First-principles data

Task: estimate the DFT (r2SCAN) result for a LiMgCl2Br(100) slab (P21/m) (film thickness 12.5 Å).
Answer: electron affinity χ 2.02 eV

Task: estimate the hybrid DFT (HSE06) result for a Zn3Sb2(100) slab (P-1) (film thickness 8.4 Å).
Answer: electron affinity χ 3.67 eV

Q: What does DFT-PBEsol give for a (010) surface slab of MgCdZn3Te5 (approximately 9 Å thick, indexed in the ordered unit cell, with S on the outermost Te sites)?
A: The electron affinity χ is 4.03 eV.

Q: What does DFT-PBEsol give for a (100) film of AgZn2GaS4 (about 11 Å thick ({110} on the underlying tetragonal axes))?
A: The electron affinity χ is 4.73 eV.

Q: What does r²SCAN+SOC give for the (110) surface of In2NAs (Pmc21) (16.9 Å film)?
A: The electron affinity χ is 4.75 eV.

Task: estimate the WC result for an Al2SiS(110) slab (I-42d) (film thickness 15.7 Å).
Answer: electron affinity χ 4.38 eV

Q: What does r²SCAN+D3(BJ) give for the (100) surface of RbKSb2S4 (C2) (11.4 Å film)?
A: The electron affinity χ is 2.96 eV.

Task: estimate the DFT-PBEsol result for the (110) surface of Pb5SSe4 (I4/m) (13.6 Å film).
Answer: electron affinity χ 3.84 eV